Within transition-state theory on optB88-vdW//r2SCAN+rVV10, the reaction Ru(C5H5)* + H2 → RuH(C5H5)* + H* (with that H on an atom that held the fragment) on amorphous SiO2 with 4.1 OH per nm², carrying the product of O-H* + RuCp2 → O-Ru(C5H5)* + CpH (1.45 nm² cell, gas at 10 Pa) (remark: not checked against measurements; one patch of a glass that a learned potential made; the precursor's own reaction is doubtful; the product can fall back, so it assumes a further step that takes 1 s; the slab has a lower form) is found to have a log10 of net reaction events per site per second at 150 °C, disregarding competing reactions of -17.8, a log10 of net reaction events per site per second at 250 °C, disregarding competing reactions of -16.5, a log10 of net reaction events per site per second at 350 °C, disregarding competing reactions of -15.5 and a log10 of net reaction events per site per second at 450 °C, disregarding competing reactions of -14.9.

Within HSE06 hybrid DFT, the Mo interstitial in monoclinic HfO2 in P21/c (charge -1, spin 1/2, about C1 symmetry, nucleus: Mo with 5 O at 2.12 to 2.36 Å and 3 Hf at 2.53 to 2.82 Å, part of the defect and with the most spin) (remark: transition-metal guests' couplings missed their lab check; the orbital term is left out, and may be large) is found to have a smallest-magnitude principal component of the molybdenum-95 hyperfine interaction of 34.7 MHz, a ⁹⁵Mo hyperfine A-tensor eigenvalue with the middle absolute value of 54.6 MHz, a ⁹⁵Mo HFC tensor principal component (largest in magnitude) of 123 MHz and a ⁹⁵Mo Fermi-contact coupling A_FC (core-polarization part) of 16.3 MHz.

Within HISS, an O vacancy with 2 N in place of 2 O beside it near the interface of amorphous Al2O3 on amorphous InGaZnO4 (0.7 Å into the amorphous InGaZnO4 from interface 2) (remark: one site in one model; a metastable level in HSE06; the defect moves or rebonds away from this site; includes a wider rearrangement of the stack; the same calculation in HSE06 missed its lab check) is found to have a trap energy E_T − E_V for the +2/+1 transition, with respect to the a-InGaZnO4 valence band of 2.16 eV and a trap energy E_T − E_V for the +1/0 transition, with respect to the a-InGaZnO4 valence band of 2.55 eV.

An O atom (bonded to 3 In at 2.10 to 2.15 Å) (the higher in coupling of 2 such) in amorphous 10:1:1 indium-gallium-zinc oxide (no defects, quench #2) was studied in HSE06 on r2SCAN geometries (remark: such values missed their lab check; a learned potential made the glass), where its ¹⁷O C_Q equals 5.23 MHz.

F2 adsorbed on Ru(0001), with a quarter layer of O in hcp hollows (2×2) (coverage 0.99 per nm², reacted: split into 2 × F (on Ru), 1 F-F bond opened) was studied in rev-vdW-DF2, where its min. d(F–Ru), adsorbate F to surface Ru equals 1.93 angstrom.

gaseous CCl2Br (name: bromodichloromethyl radical) was studied in ωB97X-D3(BJ), where its Hirshfeld atomic charge of C equals -0.05 e, its Hirshfeld partial charge on each chlorine atom equals 0.01 e, its Hirshfeld atomic charge of Br equals 0.03 e, its integrated spin density on the C atom (Hirshfeld partitioning) equals 0.60, its Hirshfeld spin population on each Cl atom equals 0.14 and its integrated spin density on the Br atom (Hirshfeld partitioning) equals 0.12.

(La, W) co-doped monoclinic ZrO2 (P21/c) with 6.25% La and 3.12% W on the cation sites (no applied stress, one SQS realization with cell contents Zr29La2WO64) was studied in HSE06 hybrid DFT, where its average clamped static dielectric constant equals 21.6, its smallest principal static relative permittivity, strain-clamped equals 17.8, its intermediate principal component of the static permittivity tensor (clamped) equals 22.3 and its largest eigenvalue of the static dielectric tensor at fixed strain equals 24.6.

Within binary-encounter-Bethe (BEB) theory on Hartree-Fock orbitals with an ωB97M-V threshold, gaseous GeMeF (name: fluoro(methyl)germanium) (remark: not checked against measurements) is found to have an electron-impact ionisation rate coefficient for Maxwellian electrons at kT = 2 eV of 2.4e-16 m³/s, an electron-impact ionisation rate coefficient for Maxwellian electrons at kT = 3 eV of 1.7e-15 m³/s, an electron-impact ionisation rate coefficient for Maxwellian electrons at kT = 5 eV of 9.8e-15 m³/s and an electron-impact ionisation rate coefficient for Maxwellian electrons at kT = 10 eV of 4.9e-14 m³/s.